Calculated properties

1. cubic Be4IrGa in F-43m: LDA (remark: doubtful) electron effective mass m* 0.43 m₀
2. MgYCu2 in P4/mmm, on the lattice of MgScCu2: PBEsol+SOC density of states N(E) averaged over approximately EF ± 0.2 eV 0.547 states/eV per atom
3. triclinic CaCd2Al2Se6 in P1: DD-r²SCANH calculated smallest direct gap 3.320 eV
4. Zn7Se4S2Te in Cm, +3.6% shear strain between [001] and [010]: HSE12s calculated smallest direct gap 1.966 eV
5. tetragonal PbTa2O6 (lead metatantalate) in P4/mmm, +0.75% [001] uniaxial strain: r²SCAN energy difference ΔE with respect to the unstrained lattice 0.765 meV/atom, stress along the uniaxial loading direction (positive for tension) 2.318 GPa
6. trigonal Mg4SnZnO6 in P-3m1: r²SCAN absorption edge at α = 10 μm⁻¹ 1.021 eV, reflectivity at 589 nm 9.307 %, index of refraction at 589 nm 1.706, k (589 nm) 0.449, index of refraction at 193 nm 2.062, k (193 nm) 0.591
7. Ba2SnF6 in Immm: PBEsol min. optical phonon freq. at Γ (imag. as negative) -112.7 1/cm, ⟨ε∞⟩ 2.833, direction-averaged n(0) 1.683
8. trigonal TlCdRhCl6 in P312, biaxial ε∥ = +1%, (10-10) plane: HISS+SOC mean atomic volume 29.1 Å3/atom
9. cubic ordered CoSn1.5Si0.5 in Pn-3m: LDA bulk elastic modulus 125 GPa
10. trigonal GaBP2 in P3m1, biaxial ε∥ = +2.4%, (10-10) plane: sX-LDA calculated electronic band gap 0.33 eV
11. rhombohedral CsNa2P in R-3m: PET-MAD-S 1.6 (machine-learned potential) elastic stiffness c44 4.37 GPa, VRH Poisson's ratio 0.229, longitudinal acoustic velocity (polycrystalline average) 3.238 km/s, vt (polycrystal) 1.921 km/s, Debye temperature derived from elastic moduli 198.9 K
12. cubic PtCuAgSb in F-43m: RPA@r²SCAN formation energy from the elements -0.05 eV/atom